## W2MoSi6 (space group Immm)
PET-OMat-S (machine-learned potential) results
ΔE$_f$: -0.38 eV/atom

## NiCu2 (space group Immm), (010) surface, 10.6 Å film
DFT-r2SCAN results
work function Φ: 4.77 eV